First-principles data

Calculations on a vacant O site near the interface of La-doped HfO2/SiO2 on Si(001) (1.0 Å into the amorphous HfO2 from interface 2, the first interface of SiO2 with HfO2, total charge +1, reaction: H in the O vacancy → the vacancy + H on a nearby anion) with DFT-r2SCAN (remark: one path at one site in one model; only H's modes are counted; not checked against measurements) yield a zero-point correction to the forward barrier (with hydrogen) of -0.084 eV, a zero-point correction to the forward barrier (with deuterium) of -0.059 eV, a zero-point correction to the reverse barrier (with hydrogen) of -0.145 eV, a zero-point correction to the reverse barrier (with deuterium) of -0.102 eV, a zero-point correction to the reaction energy (with hydrogen) of 0.061 eV and a zero-point correction to the reaction energy (with deuterium) of 0.043 eV.